{"formula": "interstitial-type O defect in an electrode/dielectric/electrode stack of TiN(111) and amorphous HfO2 with 5.2 more O per square nanometre", "case": "1.3 Å from the electrode's outer plane at interface 2, 8.6×10¹³ per cm²", "xc": "PBEsol", "remark": "one site in one model; the defect moves or rebonds away from this site; includes a wider rearrangement of the stack; not checked against measurements", "E_f at the electrode's E_F (O2 molecule reference) [eV]": -6.67}